DFT results

Task: estimate the r2SCAN+rVV10 result for ordered TiTe$_{1.5}$Se$_{0.5}$ (P$\bar{3}$m1).
Answer: formation energy -0.9 eV per atom

Task: estimate the r2SCAN+U result for PbCdMn2F8 (Cmmm).
Answer: formation energy -2.7 eV per atom